Calculated properties

Formula & Space group & Case & Method & Calculated energy band gap [eV] \\
\hline
NiZnGa$_{4}$ & C2/m & -2.25% biaxial strain in the (001) plane & LDA & 0.0 \\